DFT results

We ran r²SCAN-D4//PBE0-D3(BJ) on the gas-phase reaction Ti(OMe)4 + H2 → TiH(OMe)3 + MeOH (remark: not checked against measurements) and found that its heat of reaction at 298 K (ΔH, negative if exothermic) is 150.2 kJ/mol.

When AlH<sub>2</sub>(CH<sub>2</sub>CHCH<sub>2</sub>)(a) → AlH(CH<sub>2</sub>CHCH<sub>2</sub>)(a) + H(a) on NiAl(110)-Al/Ni is calculated with optB88-vdW//rev-vdW-DF2 (remark: this method puts whole depositions too far uphill), the reaction energy relative to isolated adsorbed species, without coadsorbate interactions is -0.07 eV.